DFT results

Cl in the Σ11 (332) symmetric grain boundary with a [1$\bar{1}$0] tilt axis in bcc Mo, interstitial, 1.07 solute atoms per nm²
functional: r2SCAN
minimum Cl-Mo distance: 2.29 Å
Bader charge of the Cl solute: -0.94 e
change in grain boundary normal expansion with respect to the clean boundary: 0.11 Å